Relaxed structures from a DFT study of the etch step Br2(g) → Br (on 1 O) + Br (on 2 In) (Br2 breaking its Br-Br bond) on bare bixbyite In2O3(111)

They can include metastable forms, forms that only their symmetry keeps from distorting, and reference structures, such as a clean host or a free molecule. Many lattices were held, and may come from another functional. Learned potentials proposed many of the starting structures, and made any amorphous part.

A slab (2 Br, 48 In and 72 O atoms), relaxed in r2SCAN+rVV10 with the first 40 atoms held:
122
Lattice="14.3236 0 0 -7.1618 12.4046 0 0 0 25" pbc="T T F"
O -0.072 6.263 6
O 1.769 9.211 6
O -1.705 9.331 6
O 3.417 6.011 6.369
O -3.668 6.436 6.37
O 0.243 12.359 6.369
O 10.505 0.03 6.508
O 8.788 2.981 6.468
O 1.933 3.287 6.508
O 5.347 3.3 6.468
O 7.343 6.12 6.468
O 9.039 9.083 6.508
In -0.003 8.268 6.784
In 6.966 1.944 6.857
In 9.152 5.06 6.857
In 5.36 5.396 6.857
In -1.804 5.543 6.966
In 3.259 8.071 6.965
In -1.463 11.191 6.966
In 10.611 2.016 7.104
In 3.6 2.203 7.105
In 1.517 5.307 7.093
In 7.267 8.181 7.105
In -3.327 8.433 7.094
In 1.802 11.065 7.093
In 0.326 2.225 7.333
In -5.4 11.005 7.333
In 5.066 11.575 7.333
O 1.904 0.682 7.372
O 12.775 1.308 7.37
O 6.798 10.41 7.373
O 5.116 0.781 7.595
O 11.085 4.04 7.595
O 5.277 7.579 7.595
O -0.346 4.232 7.854
O 3.665 9.989 7.854
O -3.326 10.585 7.854
O 1.596 7.308 8.069
O -1.633 7.364 8.07
O 0.03 10.133 8.069
O 7.221 2.194 8.968
O 5.454 5.051 8.964
O 8.806 5.158 8.964
O 10.519 1.818 9.241
O 3.471 2.379 9.244
O 7.489 8.202 9.242
O 1.929 4.862 9.377
O -3.918 8.294 9.372
O 1.978 11.641 9.37
O 0.3 1.984 9.482
O -5.6 11.142 9.475
O 5.28 11.682 9.484
In 5.357 1.279 9.778
In 10.53 3.993 9.76
In 5.601 7.122 9.763
In 6.853 10.217 9.849
In 2.043 0.826 9.851
In 12.574 1.359 9.858
In -0.004 4.133 9.985
In 7.159 4.135 9.984
In -3.586 10.334 9.982
In 3.575 10.327 9.981
In 1.74 6.909 10.123
In -2.048 7.441 10.122
In 0.302 10.461 10.133
In 8.714 1.141 10.205
In 3.79 4.275 10.206
In 8.969 6.98 10.209
O -0.312 6.279 10.5
O 1.874 8.987 10.496
O -1.573 9.527 10.491
O -1.938 3.407 10.611
O 5.18 9.024 10.596
O -3.252 12.373 10.599
O 10.852 5.885 10.732
O 3.801 6.45 10.734
O 6.836 0.065 10.77
O 5.511 3.118 10.999
O 8.874 3.237 11.004
O 7.1 6.069 11.009
O 1.62 0.896 11.907
O 12.687 0.988 11.93
O 7.127 10.541 11.904
O 0.349 4.031 12.118
O -3.849 10.08 12.105
O 3.49 10.665 12.109
O 9.084 0.726 12.327
O 3.236 4.219 12.375
O 9.201 7.483 12.377
In -0.326 6.045 12.641
O 1.547 6.952 12.615
O -1.909 7.579 12.612
In 2.087 9.088 12.645
In -1.77 9.663 12.633
O 0.361 10.254 12.575
In 7.1 0.054 12.943
In -1.488 2.969 12.896
In 10.723 6.064 12.866
In 3.711 6.245 12.872
In 5.358 9.593 12.881
In -3.832 12.23 12.882
In 11.045 0.156 13.013
In 1.809 2.719 13.017
In 8.622 9.478 13.016
In 8.931 2.88 13.102
In 5.166 3.196 13.108
In 7.353 6.319 13.117
In 7.163 12.396 13.208
O 6.968 2.144 13.48
O -1.934 4.975 13.479
O 8.978 4.965 13.517
O 5.534 5.277 13.512
O 3.814 8.23 13.48
O -1.886 11.573 13.473
O 3.664 1.824 13.621
O 6.918 8.308 13.623
O 10.917 2.289 13.726
O 0.079 2.001 13.998
O -5.454 11.335 13.992
O 5.395 11.449 13.98
Br 9.695 1.055 15.429
Br 0.741 11.912 15.947

A slab (2 Br, 48 In and 72 O atoms), relaxed in r2SCAN+rVV10 with the first 40 atoms held:
122
Lattice="14.3236 0 0 -7.1618 12.4046 0 0 0 25" pbc="T T F"
O -0.072 6.263 6
O 1.769 9.211 6
O -1.705 9.331 6
O 3.417 6.011 6.369
O -3.668 6.436 6.37
O 0.243 12.359 6.369
O 10.505 0.03 6.508
O 8.788 2.981 6.468
O 1.933 3.287 6.508
O 5.347 3.3 6.468
O 7.343 6.12 6.468
O 9.039 9.083 6.508
In -0.003 8.268 6.784
In 6.966 1.944 6.857
In 9.152 5.06 6.857
In 5.36 5.396 6.857
In -1.804 5.543 6.966
In 3.259 8.071 6.965
In -1.463 11.191 6.966
In 10.611 2.016 7.104
In 3.6 2.203 7.105
In 1.517 5.307 7.093
In 7.267 8.181 7.105
In -3.327 8.433 7.094
In 1.802 11.065 7.093
In 0.326 2.225 7.333
In -5.4 11.005 7.333
In 5.066 11.575 7.333
O 1.904 0.682 7.372
O 12.775 1.308 7.37
O 6.798 10.41 7.373
O 5.116 0.781 7.595
O 11.085 4.04 7.595
O 5.277 7.579 7.595
O -0.346 4.232 7.854
O 3.665 9.989 7.854
O -3.326 10.585 7.854
O 1.596 7.308 8.069
O -1.633 7.364 8.07
O 0.03 10.133 8.069
O 7.221 2.193 8.967
O 5.448 5.05 8.961
O 8.804 5.169 8.955
O 10.519 1.833 9.241
O 3.474 2.373 9.249
O 7.489 8.203 9.239
O 1.935 4.863 9.373
O -3.925 8.29 9.366
O 1.981 11.643 9.37
O 0.279 1.971 9.496
O -5.6 11.142 9.476
O 5.285 11.683 9.491
In 10.53 4.003 9.749
In 5.373 1.266 9.799
In 5.598 7.121 9.761
In 6.855 10.215 9.846
In 2.042 0.826 9.854
In 12.546 1.342 9.902
In 0.006 4.134 9.971
In 7.152 4.142 9.964
In -3.59 10.333 9.979
In 3.573 10.321 9.98
In 1.748 6.913 10.125
In -2.048 7.443 10.116
In 0.305 10.454 10.144
In 8.725 1.148 10.202
In 3.792 4.269 10.21
In 8.966 6.981 10.206
O -0.31 6.278 10.496
O 1.896 8.977 10.499
O -1.592 9.523 10.472
O -1.931 3.408 10.61
O 5.189 9.02 10.591
O -3.252 12.372 10.607
O 10.856 5.885 10.726
O 3.805 6.437 10.737
O 6.874 0.083 10.815
O 5.517 3.117 11.006
O 8.865 3.282 10.989
O 7.098 6.072 11.005
O 1.6 0.886 11.909
O 7.12 10.551 11.904
O 12.513 1.01 12.016
O 0.373 4.036 12.102
O -3.856 10.077 12.107
O 3.499 10.646 12.093
O 9.164 0.865 12.313
O 3.238 4.209 12.382
O 9.197 7.477 12.378
O 0.338 10.212 12.462
In -0.324 6.051 12.635
O 1.548 6.952 12.63
O -1.913 7.569 12.623
In -1.776 9.663 12.622
In 2.088 9.103 12.68
In -1.448 2.977 12.822
In 10.724 6.069 12.857
In 3.708 6.238 12.875
In 5.359 9.578 12.87
In -3.819 12.221 12.893
In 1.812 2.707 13.014
In 8.619 9.483 13.019
In 0.032 12.403 13.013
In 8.815 2.916 13.07
In 5.155 3.18 13.113
In 7.343 6.323 13.111
In 10.943 0.038 13.186
In 7.142 12.389 13.218
O -1.941 4.941 13.441
O 6.94 2.111 13.523
O 8.977 4.963 13.521
O 5.539 5.265 13.511
O 3.825 8.218 13.474
O -1.861 11.568 13.466
O 3.651 1.813 13.63
O 6.923 8.309 13.62
O 10.851 2.341 13.891
O 0.057 2.002 13.979
O -5.458 11.34 13.993
O 5.417 11.416 14.01
Br 1.819 11.654 15.028
Br 10.937 2.753 15.696

A slab (2 Br, 48 In and 72 O atoms), relaxed in r2SCAN+rVV10 with the first 40 atoms held:
122
Lattice="14.3236 0 0 -7.1618 12.4046 0 0 0 25" pbc="T T F"
O -0.072 6.263 6
O 1.769 9.211 6
O -1.705 9.331 6
O 3.417 6.011 6.369
O -3.668 6.436 6.37
O 0.243 12.359 6.369
O 10.505 0.03 6.508
O 8.788 2.981 6.468
O 1.933 3.287 6.508
O 5.347 3.3 6.468
O 7.343 6.12 6.468
O 9.039 9.083 6.508
In -0.003 8.268 6.784
In 6.966 1.944 6.857
In 9.152 5.06 6.857
In 5.36 5.396 6.857
In -1.804 5.543 6.966
In 3.259 8.071 6.965
In -1.463 11.191 6.966
In 10.611 2.016 7.104
In 3.6 2.203 7.105
In 1.517 5.307 7.093
In 7.267 8.181 7.105
In -3.327 8.433 7.094
In 1.802 11.065 7.093
In 0.326 2.225 7.333
In -5.4 11.005 7.333
In 5.066 11.575 7.333
O 1.904 0.682 7.372
O 12.775 1.308 7.37
O 6.798 10.41 7.373
O 5.116 0.781 7.595
O 11.085 4.04 7.595
O 5.277 7.579 7.595
O -0.346 4.232 7.854
O 3.665 9.989 7.854
O -3.326 10.585 7.854
O 1.596 7.308 8.069
O -1.633 7.364 8.07
O 0.03 10.133 8.069
O 7.218 2.203 8.965
O 5.446 5.054 8.971
O 8.805 5.153 8.967
O 10.518 1.814 9.243
O 3.474 2.386 9.245
O 7.486 8.201 9.243
O 1.936 4.865 9.383
O -3.925 8.291 9.37
O 1.973 11.644 9.374
O 0.306 1.987 9.479
O -5.6 11.145 9.474
O 5.284 11.677 9.476
In 5.353 1.288 9.773
In 10.526 3.986 9.766
In 5.602 7.12 9.768
In 6.854 10.216 9.844
In 2.045 0.829 9.854
In 12.579 1.355 9.858
In -0.003 4.133 9.987
In 7.161 4.133 9.99
In -3.591 10.336 9.979
In 3.577 10.337 9.976
In 1.744 6.906 10.12
In -2.052 7.439 10.123
In 0.291 10.464 10.131
In 8.716 1.142 10.215
In 3.792 4.277 10.221
In 8.969 6.978 10.212
O -0.306 6.286 10.502
O 1.881 8.985 10.477
O -1.589 9.528 10.477
O -1.936 3.403 10.601
O 5.179 9.02 10.605
O -3.252 12.376 10.598
O 10.849 5.882 10.735
O 6.83 0.083 10.752
O 3.804 6.46 10.764
O 5.514 3.118 11.019
O 8.867 3.22 11.015
O 7.1 6.068 11.013
O 1.629 0.905 11.91
O 12.717 0.956 11.913
O 7.135 10.546 11.898
O 0.344 4.037 12.118
O -3.852 10.09 12.107
O 3.509 10.665 12.099
O 9.06 0.684 12.364
O 3.233 4.22 12.388
O 9.2 7.487 12.383
O 0.329 10.267 12.496
In -0.326 6.046 12.643
O 1.558 6.969 12.626
O -1.907 7.585 12.607
In 2.068 9.109 12.612
In -1.779 9.669 12.623
In 7.083 0.056 12.911
In -1.526 2.96 12.89
In 10.721 6.062 12.873
In 3.698 6.24 12.894
In 5.366 9.617 12.862
In -3.833 12.238 12.887
In 11.052 0.185 13.033
In 1.799 2.725 13.025
In 8.621 9.481 13.017
In 8.964 2.864 13.124
In 5.176 3.194 13.127
In 7.353 6.321 13.12
In 0 0.002 13.201
O 6.986 2.137 13.535
O -1.934 4.982 13.48
O 8.971 4.966 13.517
O 5.527 5.285 13.526
O -1.884 11.58 13.484
O 3.665 1.83 13.631
O 10.904 2.254 13.636
O 3.819 8.241 13.562
O 6.905 8.314 13.613
O 0.066 2.009 13.995
O -5.459 11.339 13.991
O 5.394 11.455 13.989
Br 2.61 9.808 15.259
Br 1.244 11.681 15.818

A slab (2 Br, 48 In and 72 O atoms), relaxed in r2SCAN+rVV10 with the first 40 atoms held:
122
Lattice="14.3236 0 0 -7.1618 12.4046 0 0 0 25" pbc="T T F"
O -0.072 6.263 6
O 1.769 9.211 6
O -1.705 9.331 6
O 3.417 6.011 6.369
O -3.668 6.436 6.37
O 0.243 12.359 6.369
O 10.505 0.03 6.508
O 8.788 2.981 6.468
O 1.933 3.287 6.508
O 5.347 3.3 6.468
O 7.343 6.12 6.468
O 9.039 9.083 6.508
In -0.003 8.268 6.784
In 6.966 1.944 6.857
In 9.152 5.06 6.857
In 5.36 5.396 6.857
In -1.804 5.543 6.966
In 3.259 8.071 6.965
In -1.463 11.191 6.966
In 10.611 2.016 7.104
In 3.6 2.203 7.105
In 1.517 5.307 7.093
In 7.267 8.181 7.105
In -3.327 8.433 7.094
In 1.802 11.065 7.093
In 0.326 2.225 7.333
In -5.4 11.005 7.333
In 5.066 11.575 7.333
O 1.904 0.682 7.372
O 12.775 1.308 7.37
O 6.798 10.41 7.373
O 5.116 0.781 7.595
O 11.085 4.04 7.595
O 5.277 7.579 7.595
O -0.346 4.232 7.854
O 3.665 9.989 7.854
O -3.326 10.585 7.854
O 1.596 7.308 8.069
O -1.633 7.364 8.07
O 0.03 10.133 8.069
O 7.203 2.218 8.952
O 5.444 5.053 8.957
O 8.804 5.174 8.952
O 10.525 1.812 9.245
O 3.468 2.387 9.234
O 7.481 8.205 9.242
O -3.928 8.281 9.35
O 1.922 4.868 9.386
O 1.988 11.64 9.377
O 0.274 1.964 9.491
O -5.604 11.141 9.474
O 5.286 11.676 9.491
In 5.596 7.113 9.75
In 2.05 0.831 9.806
In 5.352 1.281 9.781
In 10.53 3.983 9.765
In 6.86 10.212 9.82
In 12.559 1.324 9.934
In -0.009 4.122 9.995
In 7.15 4.151 9.975
In -3.581 10.323 9.968
In 3.581 10.36 10.007
In 8.677 1.162 10.149
In 1.744 6.931 10.133
In -2.05 7.432 10.119
In 0.302 10.456 10.142
In 3.782 4.281 10.205
In 8.975 6.974 10.201
O -0.305 6.272 10.499
O 1.955 9.01 10.533
O -1.588 9.511 10.451
O 5.176 9.025 10.585
O -3.266 12.37 10.579
O 6.81 0.065 10.748
O 12.383 3.348 10.658
O 10.869 5.866 10.725
O 3.804 6.455 10.733
O 5.496 3.13 10.993
O 8.855 3.284 10.978
O 7.091 6.082 11
O 1.654 0.947 11.86
O 7.115 10.534 11.895
O 12.638 0.832 12.051
O 0.329 4.025 12.128
O -3.843 10.07 12.074
O 9.007 0.787 12.204
O 3.634 10.72 12.24
O 9.219 7.485 12.348
O 3.222 4.232 12.373
O 0.337 10.215 12.426
In -0.323 6.046 12.645
O 1.544 6.98 12.621
O -1.911 7.574 12.593
In -1.77 9.657 12.601
In 2.091 9.15 12.709
In 5.394 9.46 12.782
In -3.782 12.251 12.843
In -1.546 2.95 12.924
In 10.733 6.066 12.865
In 3.682 6.248 12.87
In 7.119 0.053 12.974
In 1.805 2.745 13.02
In 8.65 9.475 13.004
In 0.109 0.023 13.079
In 10.813 0.265 13.08
In 8.902 2.92 13.081
In 5.165 3.212 13.109
In 7.359 6.296 13.107
O -1.878 11.564 13.44
O 6.96 2.181 13.481
O -1.927 4.981 13.494
O 8.979 4.995 13.527
O 5.516 5.298 13.504
O 3.815 8.232 13.482
O 3.657 1.841 13.614
O 10.843 2.322 13.62
O 6.954 8.28 13.598
O -5.398 11.356 13.927
O 0.065 1.977 13.973
O 6.015 11.033 14.256
Br 1.482 11.702 15.054
Br 4.864 11.792 15.438

A slab (2 Br, 48 In and 72 O atoms), relaxed in r2SCAN+rVV10 with the first 40 atoms held:
122
Lattice="14.3236 0 0 -7.1618 12.4046 0 0 0 25" pbc="T T F"
O -0.072 6.263 6
O 1.769 9.211 6
O -1.705 9.331 6
O 3.417 6.011 6.369
O -3.668 6.436 6.37
O 0.243 12.359 6.369
O 10.505 0.03 6.508
O 8.788 2.981 6.468
O 1.933 3.287 6.508
O 5.347 3.3 6.468
O 7.343 6.12 6.468
O 9.039 9.083 6.508
In -0.003 8.268 6.784
In 6.966 1.944 6.857
In 9.152 5.06 6.857
In 5.36 5.396 6.857
In -1.804 5.543 6.966
In 3.259 8.071 6.965
In -1.463 11.191 6.966
In 10.611 2.016 7.104
In 3.6 2.203 7.105
In 1.517 5.307 7.093
In 7.267 8.181 7.105
In -3.327 8.433 7.094
In 1.802 11.065 7.093
In 0.326 2.225 7.333
In -5.4 11.005 7.333
In 5.066 11.575 7.333
O 1.904 0.682 7.372
O 12.775 1.308 7.37
O 6.798 10.41 7.373
O 5.116 0.781 7.595
O 11.085 4.04 7.595
O 5.277 7.579 7.595
O -0.346 4.232 7.854
O 3.665 9.989 7.854
O -3.326 10.585 7.854
O 1.596 7.308 8.069
O -1.633 7.364 8.07
O 0.03 10.133 8.069
O 7.221 2.197 8.965
O 5.45 5.05 8.967
O 8.806 5.153 8.966
O 10.52 1.813 9.242
O 3.47 2.383 9.241
O 7.485 8.204 9.244
O 1.932 4.866 9.377
O -3.919 8.297 9.378
O 1.979 11.646 9.376
O 0.307 1.985 9.478
O -5.597 11.142 9.477
O 5.283 11.676 9.478
In 5.35 1.289 9.764
In 10.528 3.989 9.766
In 5.598 7.121 9.771
In 6.855 10.218 9.849
In 2.044 0.828 9.856
In 12.581 1.357 9.853
In -0.002 4.133 9.987
In 7.16 4.132 9.989
In -3.582 10.338 9.985
In 3.579 10.337 9.982
In 1.737 6.908 10.129
In -2.052 7.439 10.125
In 0.299 10.458 10.121
In 8.72 1.144 10.211
In 3.79 4.276 10.209
In 8.969 6.98 10.212
O -0.322 6.275 10.493
O 1.875 9.001 10.484
O -1.569 9.529 10.499
O -1.937 3.402 10.599
O 5.177 9.026 10.609
O -3.249 12.376 10.599
O 6.83 0.064 10.734
O 10.844 5.884 10.737
O 3.804 6.452 10.753
O 5.516 3.108 11.008
O 8.867 3.216 11.011
O 7.103 6.07 11.006
O 1.626 0.899 11.911
O 12.721 0.955 11.907
O 7.134 10.546 11.903
O 0.342 4.033 12.119
O -3.845 10.088 12.113
O 3.496 10.671 12.119
O 9.046 0.68 12.375
O 3.226 4.194 12.361
O 9.198 7.488 12.383
O 1.548 6.969 12.54
In -0.329 6.041 12.639
O -1.908 7.582 12.612
In 2.075 9.104 12.622
In -1.772 9.662 12.643
O 0.353 10.263 12.609
In 7.051 0.082 12.872
In -1.524 2.961 12.886
In 10.718 6.064 12.875
In 3.675 6.206 12.89
In 5.367 9.622 12.873
In -3.84 12.235 12.888
In 11.057 0.195 13.021
In 1.795 2.72 13.032
In 8.621 9.477 13.021
In 8.959 2.872 13.12
In 5.166 3.191 13.118
In 7.344 6.318 13.115
In 14.322 0 13.206
O 6.98 2.141 13.513
O -1.938 4.979 13.476
O 8.968 4.968 13.512
O 5.529 5.273 13.49
O 3.807 8.251 13.499
O -1.884 11.585 13.477
O 3.663 1.822 13.629
O 10.9 2.257 13.623
O 6.9 8.311 13.612
O 0.06 2.003 13.995
O -5.462 11.334 13.994
O 5.385 11.46 13.992
Br 3.086 7.131 15.582
Br 2.224 5.714 17.265
